First-principles data

1. Ca2CuN2 [I4/mmm], neutral Ca interstitial, 25-atom cell: LDA (remark: doubtful: the average over energy may be far from the value at the Fermi level itself, and can even change the other way) DOS near E_F (about ±0.4 eV) 0.556 states/eV per atom
2. monoclinic YScMn₂CSi₂ [Cm]: vdW-DF DOS near E_F (about ±0.4 eV) 0.640 states/eV per atom, spin polarization P close to the Fermi level 4.29 %, highest spin magnetic moment among all atomic sites 1.176 μ_B
3. orthorhombic Ti₆Co₅ [Cmmm]: PBEsol DOS near E_F (about ±0.4 eV) 1.160 states/eV per atom
4. tetragonal Cu₅Al₄ [I4/mmm], substitutional Pd impurity at the Cu site (Pd_Cu) (next to 4 Al and 8 Cu), 1 out of 15: BEEF-vdW DOS near E_F (about ±0.4 eV) 0.265 states/eV per atom
5. MnFeIr6 [P4/mmm]: PBEsol DOS near E_F (about ±0.4 eV) 1.160 states/eV per atom, spin polarization P close to the Fermi level 13.09 %, highest spin magnetic moment among all atomic sites 2.370 μ_B, orbital contribution to the magnetic moment of the most magnetic element 0.125 μ_B
6. tetragonal Ti₃Ru₂Cu [P4/mmm], neutral Cu on the Ti site (Cu_Ti) (next to 8 Ru), 24-site supercell: r2SCAN+SOC DOS near E_F (about ±0.4 eV) 0.688 states/eV per atom
7. trigonal TaSn₂S₂Se₄ [P3m1], neutral Se on the S site (Se_S) (next to 3 Sn), 36-site supercell: HSE06+D3(BJ) DOS near E_F (about ±0.4 eV) 0.195 states/eV per atom
8. tetragonal HfCo₄Ge₆ [I4̄2m]: HSE06 DOS near E_F (about ±0.4 eV) 0.371 states/eV per atom